Calculated properties

Task: estimate the r²SCAN+D3 result for the (010) Cd5(SH)S4Cl surface [Pmn21].
Answer: ionisation potential from a semi-local functional 7.71 eV and semi-local DFT electron affinity (EA) 5.92 eV

Task: estimate the r²SCAN+rVV10 result for AgCd2GaTe4 [I-42m].
Answer: atomic volume 32.3 Å^3/atom

Task: estimate the hybrid DFT (HSE06) result for BaMg3Al2Si2O10F2 [P-1].
Answer: calculated band gap 7.01 eV

Q: What does r²SCAN+rVV10 give for the (112) VGaAl2 surface [I4/mmm]?
A: The work function Φ is 4.35 eV.

Task: estimate the DFT (r2SCAN) result for Mg2As2O7 [P21].
Answer: magnetic moment 0.00 μ_B/atom

Q: What does DFT (r2SCAN) give for the (102) surface of Gd2RhAg [P4/mmm]?
A: The surface energy is 0.94 J/m2.

Q: What does DFT (r2SCAN) give for the (001) Ir5B2P surface [I4/mcm]?
A: The surface energy is 1.08 J/m2.

Task: estimate the r²SCAN+U result for potassium nickel(IV) periodate (KNiIO6) [P312].
Answer: magnetic moment 0.00 μ_B/atom